First-principles data

With r2SCAN, we obtain for ScTaOs2 (Fm-3m) a shear modulus of 136 GPa and a Young's modulus of 345 GPa.

Calculations on a (110)-oriented TiAuTl surface (F$\bar{4}$3m, #216) with r2SCAN yield a surface energy of 1.40 J/m2.

Calculations on delafossite palladium cobaltate (R$\bar{3}$m, #166) with r2SCAN yield a volume of 10.2 Å³/atom.

With r²SCAN+U, we obtain for nickel metasilicate (R$\bar{3}$, #148) a shear modulus of 132 GPa and a Young's modulus of 334 GPa.

Calculations on CdAl$_{2}$SiP$_{4}$ (I$\bar{4}$2m, #121) (temperature: 300) with r²SCAN+rVV10 yield a lattice thermal conductivity in its best direction at 300 K by the Boltzmann equation in r2SCAN of 23.78 W/(m K), a mean lattice thermal conductivity with one isotope of each element at 300 K by the Boltzmann equation in r2SCAN of 23.61 W/(m K), a share of the heat-carrying phonons' scattering that is by four-phonon collisions at 300 K by the Boltzmann equation in r2SCAN of 7.7 %, a free path beyond which half of the heat is carried at 300 K by the Boltzmann equation in r2SCAN of 384.2 nm, a lattice thermal conductivity along a at 300 K by the Boltzmann equation in r2SCAN of 23.78 W/(m K) and a lattice thermal conductivity along b at 300 K by the Boltzmann equation in r2SCAN of 23.78 W/(m K).

Calculations on Lu3Se4 (C2/m) with r²SCAN+rVV10 yield a plasma frequency along a of 3.27 eV, a plasma frequency along b of 4.00 eV, a plasma frequency along c of 3.29 eV and a highest plasma frequency of any direction of 4.00 eV.

Calculations on γ-LiFeO2 (I41/amd) with r²SCAN+U yield a shear modulus of 90 GPa and a Young's modulus of 223 GPa.

With r2SCAN, we obtain for MgAl$_{2}$SiP$_{4}$ (Cm, #8) an electronic permittivity by r2SCAN of 7.56.